Computed values

| formula | space group | functional | result |
|---|---|---|---|
| In2Al2SbAs3 | R3m | PET-OMat-S (machine-learned potential) | V/N 28 Å^3/atom |
| LuAgZnP2 | P3m1 | DFT (LDA) | E_form -0.7 eV/atom |
| GaAl2BSb4 | P3m1 | vdW-DF2 | calculated electronic band gap 0.0 eV |
| Pb2HfZrO6 | P4/mmm | MACE-MPA-0 (machine-learned potential) | Hill-averaged shear modulus G_H 79.91 GPa; Young's modulus E in the Hill approximation 206.6 GPa; elastic modulus C11 267.6 GPa; elastic modulus C12 134.9 GPa; elastic modulus C13 95.48 GPa; elastic modulus C33 307.3 GPa |